DFT (r2SCAN) predicts that AlAuTi (F4̄3m) has a hole mass (harmonic mean over directions) of 1.625 m_e.